Calculated properties

* Fe2BaSe4 [I4/m, no. 87]: DFT-r2SCAN (remark: has imaginary modes; without LO-TO splitting) highest Γ-point phonon frequency 310 cm-1